{"compound": "m-HfO2 (010) slab in vacuum (P21/c, 6 cation layers)", "system": "adsorbate density 3 H2O/26 Å² on each face", "method": "r2SCAN+rVV10", "remark": "not checked against measurements", "average nearest-neighbour bond length in cation plane 1 counted inwards from the surface (mean of upper and lower faces) [Å]": 2.120, "average nearest-neighbour bond length in cation plane 2 counted inwards from the surface (mean of upper and lower faces) [Å]": 2.127, "average nearest-neighbour bond length in cation plane 3 counted inwards from the surface (mean of upper and lower faces) [Å]": 2.126}
{"compound": "(0001) surface of β-Si3N4 bearing 6.0 NH2 and 6.0 NH per square nanometer", "system": "band of the rock of CH3 bonded to N (mixed with the antisymmetric deformation of CH3 bonded to N; the highest in wavenumber of 3 such; 2 modes per cell) at the reacting site after the step N-H* + SiMe2(NMe2)2 → N-SiMe(NMe2)2* + CH4, cell area 1.5 nm²", "method": "r2SCAN+rVV10", "remark": "the product may have lower forms", "fraction of the band's vibrational character from the assigned motion [%]": 57}
{"compound": "solid Zr(C14H25N2)2(NMe2)2 (C14H25N2 has SMILES CC(=NC1CCCCC1)[N-]C1CCCCC1)", "system": "molecular solid crystallizing in P21/c, primitive cell containing 4 formula units", "method": "rev-vdW-DF2", "density ρ [g/cm3]": 1.240, "lattice constant along the unique axis [Å]": 31.892}
{"compound": "the aqueous equilibrium [RuO(O2)(OH)2(H2O)] + H2O2 ⇌ [RuO(HO2)(O2)(OH)(H2O)] + H2O", "system": "ligand, in any protonation state: peroxide", "method": "LC-ωPBE-D3(BJ)/SMD//B3LYP-D4 with no outer waters", "remark": "not checked against measurements, and ωB97M-V/SMD's mean absolute error on binding constants is 8.1 log units; a ligand is largely a radical, so the oxidation state is only formal", "log10(Keq) at T = 25 °C": 3.3}